{"compound": "H atom loss from gaseous GeH(NH2)3 to form Ge(NH2)3", "method": "r²SCAN-D4//ωB97X-D3(BJ)", "remark": "not checked against measurements", "bond dissociation energy at 0 K [eV]": 3.23}